Calculated properties

crystal & system & method & average Ca–O(carboxyl) bond length [Å] & mean bond length from Ca to the ligand's alcohol OH [Å] & average Ca–O distance to the coordinated water molecules [Å] & number of hydrogen bonds donated to outer-sphere water molecules & hydrogen-bond number N$_{HB}$ (donor: outer waters, acceptor: solute) \\
\hline
[Ca(C$_6$H$_5$O$_7$)(H$_2$O)$_5$]⁻(aq) & dodecahedral, singlet, ligand bound by 1 alcohol OH and 2 carboxyl O, protonated at coordinated alcohol O; ligand, in any protonation state: citrate & B3LYP-D4/C-PCM with 12 explicit outer waters & 2.462 & 2.447 & 2.513 & 9 & 10 \\